Calculated properties

DFT-HSE06 predicts that monoclinic Cs2H2SSe (Pm) has a volume of 33.6 Å3/atom.
DFT (LDA) gives trigonal MgAs2O6 (P-31m) a volume of 10.0 Å3/atom.
DFT-PBEsol predicts that rhombohedral In3Al2NSb4 (R3m) has a C33 of 100.2 GPa, a C44 of 18.01 GPa, a Poisson's ratio ν_H in the Hill approximation of 0.356, a polycrystalline longitudinal sound velocity of 3.694 km/s, an isotropic aggregate V_S of 1.745 km/s and an elastic Debye temperature θ_D of 192.1 K.
DFT-r2SCAN gives hexagonal CaIrAs (P-6m2) a resistivity–mean free path product in the basal plane of 7.934 10⁻¹⁶ Ω m² and a ρ_0 × λ (∥ c) of 31.36 10⁻¹⁶ Ω m².
PBEsol+DMFT predicts that orthorhombic YTiB4 (Pmmm) has a largest lasting magnetic moment of any d shell in the paramagnetic regime of 0.094 μB, a maximum instantaneous local moment of a d shell of 1.534 μB and an effective mass enhancement of 1.064.
BEEF-vdW gives tetragonal Rh6ZnAgGa4 (I4/mmm) an E_form of -0.52 eV/atom.
DFT-r2SCAN predicts that Sc4C2SSe (P-6m2) has a volume of 15.9 Å3/atom.
SOGGA11 gives orthorhombic BaAlGaSe4 (Ama2) a volume of 35.2 Å3/atom.
r2SCAN+D3(BJ) predicts that GeBiTe2Se (C2) has a theoretical minimum vertical band gap of 0.535 eV.
PET-OMat-S (machine-learned potential) gives tetragonal Ti2NbSn (P4/mmm) a volume of 18.4 Å3/atom.
DFT-PBEsol gives orthorhombic B4PAsSb2 (Pmm2) (under an applied pressure of 6 GPa) a lowest ω_opt(Γ) (< 0 if imaginary) of 107.0 cm^-1, a directionally averaged lattice thermal conductivity κ_L at 300 K of 164.6 W/mK and a mean κ_lat of the monoisotopic crystal at T = 300 K of 193.8 W/mK.
rVV10 predicts that NiNbTe (P3m1) (on the lattice of NiSbTe) has an electronic DOS in a window of about ±0.2 eV centered on the Fermi energy of 0.861 states/eV per atom, a ⟨v_F⟩ of 1.650 10⁵ m/s, a spin polarization near the Fermi level of 52.90 % and a maximum atom-resolved spin moment of 0.565 μB.